cubic barium titanium oxide, -1.5% isotropic strain within the (001) plane by GW (G0W0 from LDA) => theoretical smallest direct gap 3.289 eV [measured: unstrained BaTiO3 (Pm-3m): band gap = 3.41 eV (thermal gap from high-temperature equilibrium conductivity (above 600 C), conductivity minimum vs PO2)]